Calculated properties

Calculations on Ba2GaTaO6 [Fm-3m] with MS1 yield a volume of 13.2 Å³ per atom.